DFT results

With HISS, we obtain for an La-decorated O vacancy (2 La for 2 adjacent Hf) near the interface of m-HfO₂(001) on a-SiO₂ (located in the monoclinic-phase HfO₂, 0.7 Å off interface #1) (remark: one site in one model; involves a charge at which the stack's own anions bond to each other; the same calculation in HSE06 missed its lab check) a (+2/0) charge transition level above the VBM of monoclinic HfO₂ of 1.00 eV.